First-principles data

With r²SCAN molecular dynamics, we obtain for one impact of a neutral 50 eV Ar atom on surface-chlorinated monoclinic HfO2(-111), Cl coverage 2.3 terminal + 6.9 bridging per nm² (incident along the normal, aimed at a point 0.1 Å from the highest Hf atom, on a line that passes 0.10 Å from Hf at the top and 1.27 Å from O 1.5 Å below the top, slab at 0 K, depths below the host's highest atom, negative above it) (remark: one trajectory, not a mean) a potential energy change ΔV at 0.8 fs along the trajectory of -0.03 eV, a potential energy change ΔV at 5 fs along the trajectory of 0.04 eV, a potential energy change ΔV at 9.2 fs along the trajectory of 0.61 eV, a potential energy change ΔV at 13.4 fs along the trajectory of 2.75 eV, a potential energy change ΔV at 17.8 fs along the trajectory of 7.19 eV and a potential energy change ΔV at 22.7 fs along the trajectory of 23.75 eV.